crystal; case; method; remark; thermochemical threshold energy at 0 K [eV]
gas-phase electron-impact dissociative ionization e + Pd(CO)2 → Pd(CO)⁺ + CO + 2e; -; ωB97M-V//ωB97X-D3(BJ); "not checked against measurements; unsure, as CCSD(T) disagrees"; 9.60
capture of a free electron by vapor-phase MnCl(CO)2 with dissociation to MnCl(CO)⁻ + CO; -; r²SCAN-D4//ωB97X-D3(BJ); not checked against measurements; -0.60
formation of the CF2SO2OH⁺/F⁻ ion pair in electron collisions with free CF3SO3H molecules; parent molecule: trifluoromethanesulfonic acid; r²SCAN-D4//ωB97X-D3(BJ); not checked against measurements; 10.81
the gas-phase ion-pair formation e⁻ + BMe2(NMe3) → BMe(NMe3)⁺ + CH3⁻ + e⁻; -; PBE0-D3(BJ)//ωB97X-D3(BJ); not checked against measurements; 8.96
gas-phase dissociative electron attachment e⁻ + InCl3(OMe2) → InCl3⁻ + Me2O; -; r²SCAN-D4//ωB97X-D3(BJ); not checked against measurements; -1.51
the gas-phase dissociative electron attachment e⁻ + GaCl(NH2) → GaCl⁻ + NH2; -; ωB97M-V//ωB97X-D3(BJ); not checked against measurements; 1.14
the gas-phase ion-pair formation e⁻ + GeH2(NHMe2) → GeH(NHMe2)⁺ + H⁻ + e⁻; -; ωB97M-V//ωB97X-D3(BJ); not checked against measurements; 8.27
gas-phase ion-pair formation e⁻ + MoCp(NO) → MoCp⁺ + NO⁻ + e⁻; -; PBE0-D3(BJ)//ωB97X-D3(BJ); "not checked against measurements; a ground state's spin is unsure"; 9.09
gas-phase dissociative ionization e⁻ + ZrCpBr2 → ZrBr2 + Cp⁺ + 2 e⁻; -; ωB97M-V//ωB97X-D3(BJ); not checked against measurements; 13.13
gas-phase dissociative ionization e⁻ + PtMe2(cod) → PtMe2⁺ + cod + 2 e⁻; cod: 1,5-cyclooctadiene; PBE0-D3(BJ)//ωB97X-D3(BJ); not checked against measurements; 10.89
F-atom loss on electron ionization of gaseous TiOF2 (products: TiOF⁺ + F + 2 e⁻); -; r²SCAN-D4//ωB97X-D3(BJ); not checked against measurements; 14.18
gas-phase dissociative electron attachment e⁻ + AsH2Et → AsHEt + H⁻; -; PBE0-D3(BJ)//ωB97X-D3(BJ); not checked against measurements; 2.43
the gas-phase dissociative electron attachment e⁻ + CoH → Co + H⁻; -; ωB97M-V//ωB97X-D3(BJ); not checked against measurements; 2.07
reaction GeFI(g) + e⁻ → GeI(g) + F⁻(g); -; ωB97M-V//ωB97X-D3(BJ); not checked against measurements; 1.93
formation of the AsO2⁺/F⁻ ion pair in electron collisions with free AsO2F molecules; -; ωB97M-V//ωB97X-D3(BJ); not checked against measurements; 10.96
gas-phase dissociative ionization e⁻ + NbO(OMe)2 → NbO(OMe)⁺ + OCH3 + 2 e⁻; -; ωB97M-V//ωB97X-D3(BJ); not checked against measurements; 11.82
capture of a free electron by vapor-phase CoCl(CO) with dissociation to CoCl⁻ + CO; -; B2GP-PLYP-D3(BJ)//ωB97X-D3(BJ); not checked against measurements; 0.96
capture of a free electron by vapor-phase W(CO)2(PH3) with dissociation to W(CO)2⁻ + PH3; -; B2GP-PLYP-D3(BJ)//ωB97X-D3(BJ); not checked against measurements; 0.68
electron-induced cleavage of a free Mo(CO)4(OH2) molecule into neutral Mo(CO)3(OH2), the CO⁺ fragment ion and 2 outgoing electrons; -; PBE0-D3(BJ)//ωB97X-D3(BJ); not checked against measurements; 15.62
the gas-phase dissociative ionization e⁻ + InCl2(OH2) → InCl2 + H2O⁺ + 2 e⁻; -; ωB97M-V//ωB97X-D3(BJ); not checked against measurements; 13.11
F-atom loss on electron ionization of gaseous ReF6 (products: ReF5⁺ + F + 2 e⁻); -; PBE0-D3(BJ)//ωB97X-D3(BJ); not checked against measurements; 14.15
dissociative electron ionisation of an isolated SbH2(NH2) molecule giving neutral SbH(NH2), H⁺ and 2 outgoing electrons; -; r²SCAN-D4//ωB97X-D3(BJ); not checked against measurements; 16.20
gas-phase dissociative ionization e⁻ + GaMe2(NH3) → GaMe(NH3)⁺ + CH3 + 2 e⁻; -; ωB97M-V//ωB97X-D3(BJ); not checked against measurements; 8.28
gas-phase ion-pair formation e⁻ + OMCTS → C8H23O4Si4⁺ (SMILES [CH2][Si]1(C)O[Si](C)(C)O[Si](C)(C)O[Si](C)(C)O1) (rearranged) + H⁻ + e⁻; parent molecule: octamethylcyclotetrasiloxane; r²SCAN-D4//ωB97X-D3(BJ); not checked against measurements; 8.90